First-principles data

monoclinic SrPt2SnAs(100) (space group P2_1/m), 9.1 Å thick film / rMS-RPBEl / calculated E_gap 0.00 eV
monoclinic Sc3Hf2ZrN6(010) (space group C2/m), 9.5 Å thick film / r2SCAN+SOC (remark: doubtful: the k-mesh, or the interpolation on it, may be too coarse) / work function φ 2.81 eV
rhombohedral ScRh4Ga3(10-10) (space group R-3m), 5.0 Å thick film / HSEsol (remark: doubtful: it includes the strain energy of another functional's geometry) / E_surf 2.16 J/m²
monoclinic Sc4GeO8(100) (space group C2/m), 15.1 Å thick film / LDA / calculated E_gap 2.93 eV
monoclinic Al6PAs5 (space group Cm), zinc replacing aluminum (site 3 of 4), substitution level 1/18 / MACE-MPA-0 (machine-learned potential) / energy of substitution 0.86 eV
D022 VAl3, gold replacing vanadium, x_Au = 20% / OFR2 / near-Fermi-level density of states (DOS, window half-width ≈ 0.4 eV) 0.382 states/eV per atom
monoclinic Tl2ReBr6 (space group C2/m), tellurium replacing bromine (site 1 of 2), substitution level 1/24 / r2SCAN+rVV10 (remark: not the ground state) / total spin magnetic moment of the cell 11 μ_B / maximum local spin moment 2.124 μ_B
ε-InSe (space group P-6m2), molybdenum replacing indium (site 2 of 2), substitution level 1/16 / r²SCAN / total spin magnetic moment of the cell 3 μ_B / maximum local spin moment 2.079 μ_B
FeAl6 (space group Cmcm), As substituting for Al (site 3 of 3), 1 in 24 / LDA (remark: doubtful: it includes the strain energy of another functional's geometry) / energy of substitution 0.94 eV
monoclinic MnCo2Bi3S6 (space group C2/m) / HSE06 / net magnetization 0.35 Bohr magnetons per atom
cubic LaRhSi(001) (space group P2_13), 6.3 Å thick film / HSE06 / near-Fermi-level density of states (DOS, window half-width ≈ 0.2 eV) 0.414 states/eV per atom
monoclinic Fe2Pt4Pd3 (space group C2/m) / EV93 / calculated E_gap 0.00 eV
Ca2Ag, (10-10)-oriented film, roughly 7 Å in thickness, outermost Ca sites occupied by La / HSE06 / work function φ 2.76 eV
trigonal Cd4Zn2S3Te3 (space group P3m1), neutral interstitial oxygen, relative to the pure elements, supercell of 36 atoms / HSE06 (remark: doubtful: it includes the strain energy of another functional's geometry) / defect formation energy 0.23 eV
InAl2As3 (space group Cmc21), (100) surface, 12.3 Å film / HSE06 / electron affinity χ 3.71 eV
orthorhombic VFe3 (space group Fmmm) / SCAN+rVV10 (remark: doubtful) / near-Fermi-level density of states (DOS, window half-width ≈ 0.4 eV) 0.570 states/eV per atom / spin polarization near the Fermi level -45.24 % / maximum local spin moment 2.497 μ_B
hexagonal AgCuGa (space group P-6m2), germanium replacing gallium, substitution level 1/12 / HSE06 (remark: doubtful: it includes the strain energy of another functional's geometry) / energy of substitution 0.56 eV
trigonal Zr3Ta2AlC2(11-20) (space group P3m1), 6.3 Å thick film / LDA (remark: doubtful: it includes the strain energy of another functional's geometry) / E_surf 2.65 J/m²
tetragonal Y5Pd4In(110) (space group P4/mmm), 4.9 Å thick film / r²SCAN / mean NN distance 2.820 Å / vertical distance between the film's topmost and bottommost nuclei 2.627 Å / shortest interatomic distance d_min 2.760 Å
hexagonal Ti3Cu4Si2(10-10) (space group P-62m), 10.5 Å thick film / AM05 / work function φ 3.33 eV
A15 Nb3Si, chromium replacing silicon, substitution level 1/8 / PET-OMat-S (machine-learned potential) / energy of substitution 1.61 eV
orthorhombic CrMnO2F2 (space group Cmmm) / rVV10 / near-Fermi-level density of states (DOS, window half-width ≈ 0.4 eV) 0.301 states/eV per atom / spin polarization near the Fermi level 86.28 % / maximum local spin moment 3.464 μ_B
tetragonal YMn2Si2 (space group I4/mmm) / PBEsol+DMFT / largest long-lived d-shell local moment in the paramagnetic state 1.807 μ_B / instantaneous d-shell moment (maximum over sites) 2.535 μ_B
In3Se2S2 (space group C2/m), (001) surface, 6.6 Å film / PBEsol / E_surf 0.29 J/m²
cubic Cs2IrF6 (space group Fm-3m), neutral interstitial fluorine, relative to the pure elements, supercell of 36 atoms / r²SCAN (remark: doubtful: the reference from which the result counts may be unsound) / defect formation energy -0.46 eV
K2InTiCl6 (space group R-3) / PBEsol / near-Fermi-level density of states (DOS, window half-width ≈ 0.4 eV) 0.407 states/eV per atom / spin polarization near the Fermi level 96.72 % / Hill-averaged shear modulus GH 4.88 GPa / polycrystalline Young's modulus (Hill) 13.45 GPa / C11 33.64 GPa / C12 19.99 GPa
triclinic MgBi4O8 (space group P-1), neutral bismuth monovacancy (site 2 of 3), simulation box of 26 atoms / r²SCAN / average outward movement of the atoms coordinating the defect site 0.230 Å / maximum atomic displacement in the host lattice 0.427 Å
monoclinic NbVS5 (space group P2_1/m) / rVV10 / near-Fermi-level density of states (DOS, window half-width ≈ 0.4 eV) 0.441 states/eV per atom / Hill-averaged shear modulus GH 29.59 GPa / polycrystalline Young's modulus (Hill) 72.42 GPa / VRH Poisson's ratio 0.224
BiInSb2Te6 (space group Pm), sheet, 1 layer / rev-vdW-DF2 (remark: doubtful) / electron affinity χ 5.02 eV
orthorhombic ZnTaNbN4 (space group Imma) / PBEsol / bulk modulus B 218 GPa
orthorhombic FrZnI3(010) (space group Cmc2_1), 14.7 Å thick film / HSEsol / electron affinity χ 2.65 eV
CdI2-type NiO2, beryllium replacing nickel, substitution level 1/9 / r2SCAN+D3(BJ) / unit-cell parameter a 2.768 Å / mean distance between the dopant and its 6 nearest neighbours 1.813 Å / volume change per atom -4.176 %